First-principles data

U2Co3Si (P63/mmc), (10-10) surface, 13.1 Å film; DFT (PBEsol); theoretical band gap: 0.00 eV
GeBrAt (P3m1), Te_At, 1 in every 9 substituted; HSE06 hybrid DFT; theoretical widest gap near the Fermi level: 2.121 eV; theoretical gap between filled and empty levels: 0.000 eV
HfTi2SiC4 (P3m1); r2SCAN meta-GGA; volume: 13.0 Å³/atom
CoN (F-43m); PBEsol+DMFT; largest lasting moment of a d shell in the paramagnet: 0.284 μB; largest instantaneous moment of a d shell: 1.642 μB; mass enhancement of the quasiparticles: 1.455
Ca2NbN3 (C2/c); HSE06 hybrid DFT; volume: 15.3 Å³/atom
La2Pd4BiSb3 (P-4m2), Pd_Sb^0 (5-fold site), 30-atom supercell, elemental reference states; DFT (PBEsol); formation energy: 2.19 eV
V8GaC4 (P-1), neutral V vacancy (site 4 of 4), 26-atom cell; HSE06 hybrid DFT; density of states within about 0.4 eV of the Fermi level: 0.426 states/eV per atom
Sr2UCu2S5 (C2/m); HSEsol; largest spin moment on one atom: 1.866 μB
Sn3Cu2Ag (R-3c); r2SCAN-L (remark: doubtful: it includes the strain energy of another functional's geometry); formation energy: 0.08 eV/atom
Ta4Pt5Zn(101) slab (P4/mmm), t_film = 11.1 Å; r2SCAN+SOC; density of states within about 0.2 eV of the Fermi level: 0.611 states/eV per atom
Mn3Ga(10-10) slab (P63/mmc), t_film = 4.4 Å; DFT (PBEsol) (remark: not the ground state; doubtful); work function: 4.79 eV
Pb3S2I2, (110) thin film, thickness t ≈ 12 Å (ordered-cell indices); HSEsol; theoretical band gap: 2.26 eV